AgAsS (Pca2₁)
functional: r2SCAN+D4
calculated density: 5.88 g/cm^3
ΔE vs. competing phases: 118 meV atom⁻¹
total density of states (TDOS) at EF: 0.31 per eV per atom

Sr₄Zn₃Si₅ (P6₃/mmc)
functional: r2SCAN
calculated density: 4.04 g/cm^3
ΔE vs. competing phases: 7 meV atom⁻¹
cohesion energy: 3.42 eV/atom
total density of states (TDOS) at EF: 0.29 per eV per atom

beta-zinc tetraborate
functional: r2SCAN
calculated density: 4.04 g/cm^3
ΔE vs. competing phases: 28 meV atom⁻¹
cohesion energy: 6.22 eV/atom

Ti3Ru4Si (R-3m)
functional: r2SCAN
calculated density: 8.63 g/cm^3
ΔE vs. competing phases: 13 meV atom⁻¹
cohesion energy: 6.37 eV/atom
total density of states (TDOS) at EF: 0.05 per eV per atom